{"compound": "monoclinic C6H15BrN2O4", "space_group": "P21", "method": "r2SCAN with spin–orbit coupling", "valence-band spin splitting Δ_v [meV]": 6, "CB spin splitting [meV]": 0.00}
{"compound": "monoclinic Pd8ZnSb2", "space_group": "C2/m", "method": "r²SCAN", "Pd 4d orbital occupancy per atom": 9.4, "centroid of the occupied Pd 4d PDOS (E_F = 0) [eV]": -2.77, "Zn 3d orbital occupancy per atom": 10, "centroid of the occupied Zn 3d PDOS (E_F = 0) [eV]": -6.98, "Sb 5s orbital occupancy per atom": 1.5, "centroid of the occupied Sb 5s PDOS (E_F = 0) [eV]": -10.24}